DFT results

Crystal  Space group  System  Functional  Remark  Result
BiSb7Te12  C2/m, #12  Fe-on-Sb substitution  r2SCAN+rVV10, against HSE06's band edges  -  acceptor charge transition level referenced to the VBM 0.02 eV; deepest defect transition level, from the nearer of the VBM and CBM 0.02 eV
SbAsSe3  P21/c  -  G0W0 with spin-orbit coupling  -  calculated energy band gap 1.92 eV
Zn2SnSiAs4  I-4  -  the study of doping limits (r2SCAN, against HSE06's band edges)  -  E_CBM − E_pin for n-type doping 0.187 eV; p-type Fermi-level pinning energy above the valence-band maximum -0.21 eV
IrPt2  P-3m1, #164  H interstitial  DFT-r2SCAN  -  binding energy of a single interstitial H atom -0.71 eV; ΔV_rel(H_i) 4.0 Å^3; net cell magnetic moment change ΔM for one added H atom 0.00 Bohr magnetons
Li2Ni4Si4O13  P-1, #2  -  r2SCAN+U  -  formation energy from the elements -2.35 eV/atom
Mg2Ni3Si Laves phase (21-31) surface  -  spin-restricted  r2SCAN+rVV10  -  workfunction 3.84 eV
BST50 (100) surface  P4/mmm, #123  -  r2SCAN+rVV10  -  surface energy γ 1.39 J/m^2
Cs2MgF4  I4/mmm, #139  -  r2SCAN+rVV10  -  formation energy from the elements -3.40 eV/atom
Sc3AsS2  Immm, #71  -  r2SCAN+rVV10  -  K0 103 GPa
Zr4NiN2  Cmcm, #63  -  DFT-r2SCAN  -  formation energy from the elements -1.31 eV/atom
LuCoC2  Amm2, #38  -  DFT-r2SCAN  -  volume per atom 11.3 Å³/atom
Ba3Pt4As4 (013) surface  Immm, #71  -  DFT-r2SCAN  perhaps lowered by a distortion  surface energy γ 0.58 J/m^2
Sr5Al6O14  Cmc21  -  DFT-HSE06  -  calculated minimum direct band gap 5.75 eV; calculated SOC-corrected band gap 5.72 eV; crystal density 3.93 g/cm³; E_compound − E_competing phases 24 meV/atom
Ba2Ag2Te3  C2/m, #12  -  DFT-HSE06  -  calculated minimum direct band gap 2.05 eV
Sr7Cu16VO24  P1, #1  -  r2SCAN+U  the magnetic order is undecided  max. atomic moment 1.47 Bohr magnetons; net magnetization 0.06 T
AgHg2GaSe4  I-42m, #121  -  r2SCAN+rVV10  -  crystal density 6.96 g/cm³; E_compound − E_competing phases 14 meV/atom; cohesive energy 2.68 eV/atom; DOS(EF) 0.00 per eV per atom
gadolinium hafnate  Fd-3m, #227  -  an estimate of Ce³⁺'s light (r2SCAN+U ΔSCF and a learned potential's force constants, scaled to measurement)  -  estimated Ce³⁺ 5d→4f emission energy 3.24 eV
Ru2Pt  R-3m, #166  -  DFT-r2SCAN  -  K0 310 GPa
Sm8Pd7BiSb16  I-4m2, #119  -  DFT-r2SCAN  -  crystal density 8.65 g/cm³; E_compound − E_competing phases 77 meV/atom; DOS(EF) 0.42 per eV per atom
BaTbAgS3  C2/m  -  r2SCAN+rVV10  -  volume per atom 24.5 Å³/atom
Sr2FeIrO6 (211) surface  P-1, #2  -  DFT-r2SCAN  -  surface energy γ 1.26 J/m^2
PtGa15Se40  P1, #1  -  r2SCAN+rVV10  -  formation energy from the elements -0.44 eV/atom
Er2CI2  P-3m1, #164  -  DFT-HSE06  4f levels left out  calculated minimum direct band gap 1.65 eV; calculated SOC-corrected band gap 0.87 eV
Sc2Zr5O13  R3  -  DFT-r2SCAN  -  formation energy from the elements -3.73 eV/atom